| Formula | Space group | Method | Re(ε) at 633 nm | Imaginary part of the dielectric function at 633 nm |
|---|---|---|---|---|
| manganese ruthenium phosphide (MnRuP) | P-62m | DFT-r2SCAN | 13 | 21 |